MgLiCsS$_2$ [C2/m], neutral vacant S site (Va$_{S}$) (5-fold site), periodic cell with 30 atoms | r2SCAN | average outward movement of the atoms coordinating the defect site: -0.048 Å | maximum host-atom displacement: 0.220 Å
SnIn$_3$Au$_4$Sb$_4$ [Cm], neutral In-on-Sb antisite (In$_{Sb}$) (site 2 of 4), periodic cell with 36 atoms | r2SCAN | average outward movement of the atoms coordinating the defect site: 0.006 Å | maximum host-atom displacement: 0.142 Å
IrFe$_4$Cr [F-43m], neutral vacant Cr site (Va$_{Cr}$), periodic cell with 24 atoms | PBEsol (remark: doubtful) | average outward movement of the atoms coordinating the defect site: -0.001 Å | maximum host-atom displacement: 0.007 Å
ordered Bi$_2$S$_{1.5}$Te$_{1.5}$ [Cm], neutral Te-on-Bi antisite (Te$_{Bi}$) (site 3 of 4), periodic cell with 30 atoms | r2SCAN+D3(BJ) | average outward movement of the atoms coordinating the defect site: 0.005 Å | maximum host-atom displacement: 0.149 Å
ZnPVO$_5$ [C2/c], neutral vacant Zn site (Va$_{Zn}$), periodic cell with 32 atoms | HSE06 | average outward movement of the atoms coordinating the defect site: 0.172 Å | maximum host-atom displacement: 0.255 Å
Y$_6$As$_3$TeS$_2$ [C2/m], neutral vacant S site (Va$_{S}$), periodic cell with 36 atoms | r2SCAN | average outward movement of the atoms coordinating the defect site: 0.058 Å | maximum host-atom displacement: 0.082 Å
Hg$_2$NaKBr$_6$ [R-3], neutral vacant Na site (Va$_{Na}$), periodic cell with 40 atoms | r2SCAN | average outward movement of the atoms coordinating the defect site: 0.016 Å | maximum host-atom displacement: 0.077 Å
Ru$_5$MoW$_2$Ta$_2$ [P2/m], neutral vacant Ta site (Va$_{Ta}$), periodic cell with 30 atoms | r2SCAN | average outward movement of the atoms coordinating the defect site: -0.012 Å | maximum host-atom displacement: 0.130 Å
BiIn$_2$Ca [P4/mmm], neutral In-on-Ca antisite (In$_{Ca}$), periodic cell with 32 atoms | r2SCAN | average outward movement of the atoms coordinating the defect site: -0.031 Å | maximum host-atom displacement: 0.044 Å
AgNCO [Cmcm], neutral N-on-C antisite (N$_{C}$), periodic cell with 32 atoms | r2SCAN+D3(BJ) | average outward movement of the atoms coordinating the defect site: -0.559 Å | maximum host-atom displacement: 0.764 Å
Al$_2$GaIn$_2$N$_5$ [I-4m2], neutral Ga-on-Al antisite (Ga$_{Al}$), periodic cell with 50 atoms | r2SCAN | average outward movement of the atoms coordinating the defect site: 0.054 Å | maximum host-atom displacement: 0.057 Å
Sr$_5$Si$_2$As [I4/mcm], neutral vacant Sr site (Va$_{Sr}$) (8-fold site), periodic cell with 32 atoms | r2SCAN | average outward movement of the atoms coordinating the defect site: -0.151 Å | maximum host-atom displacement: 0.864 Å
Cd5Zn5S8Se2 [Cm], neutral S vacancy (site 4 of 8), 40-atom cell | r2SCAN | average outward movement of the atoms coordinating the defect site: -0.258 Å | maximum host-atom displacement: 0.785 Å
ordered In$_{1.5}$Al$_{0.5}$O$_3$ [P-6m2], neutral Al-on-In antisite (Al$_{In}$) (5-fold site), periodic cell with 30 atoms | r2SCAN | average outward movement of the atoms coordinating the defect site: -0.169 Å | maximum host-atom displacement: 0.199 Å
NbTaTiC$_3$ [P3m1], neutral vacant C site (Va$_{C}$) (site 3 of 6), periodic cell with 48 atoms | r2SCAN | average outward movement of the atoms coordinating the defect site: 0.094 Å | maximum host-atom displacement: 0.095 Å
Ge$_4$Si$_9$C [Cm], neutral vacant Si site (Va$_{Si}$) (site 9 of 9), periodic cell with 28 atoms | PBEsol | average outward movement of the atoms coordinating the defect site: -0.250 Å | maximum host-atom displacement: 0.532 Å
Ba$_2$P$_7$I [P2$_1$/m], neutral vacant Ba site (Va$_{Ba}$) (next to 1 I and 10 P), periodic cell with 40 atoms | r2SCAN | average outward movement of the atoms coordinating the defect site: -0.011 Å | maximum host-atom displacement: 0.172 Å
PtIr$_2$Zr [P4/mmm], neutral Pt-on-Ir antisite (Pt$_{Ir}$), periodic cell with 32 atoms | r2SCAN | average outward movement of the atoms coordinating the defect site: 0.013 Å | maximum host-atom displacement: 0.021 Å
CsZnAs [P63/mmc], neutral Zn-on-As antisite, 24-atom cell | r2SCAN | average outward movement of the atoms coordinating the defect site: 0.037 Å | maximum host-atom displacement: 0.039 Å
In$_2$Sc$_2$Y$_3$N$_7$ [Imm2], neutral vacant Y site (Va$_{Y}$) (site 3 of 3), periodic cell with 28 atoms | r2SCAN | average outward movement of the atoms coordinating the defect site: 0.141 Å | maximum host-atom displacement: 0.181 Å
ordered CaSe$_{0.5}$Te$_{0.5}$ [P4/mmm], neutral Te-on-Se antisite (Te$_{Se}$), periodic cell with 32 atoms | r2SCAN | average outward movement of the atoms coordinating the defect site: 0.098 Å | maximum host-atom displacement: 0.103 Å
Ga$_4$Ni$_3$IrY$_2$ [P-4m2], neutral Ga-on-Y antisite (Ga$_{Y}$), periodic cell with 30 atoms | PBEsol | average outward movement of the atoms coordinating the defect site: -0.040 Å | maximum host-atom displacement: 1.158 Å
Ga$_7$P$_2$As$_4$Sb [Cm], neutral P-on-Ga antisite (P$_{Ga}$) (site 7 of 7), periodic cell with 42 atoms | PBEsol | average outward movement of the atoms coordinating the defect site: -0.003 Å | maximum host-atom displacement: 0.203 Å
MgCuSb [Cmc21], neutral Mg-on-Sb antisite, 24-atom cell | r2SCAN | average outward movement of the atoms coordinating the defect site: -0.025 Å | maximum host-atom displacement: 0.098 Å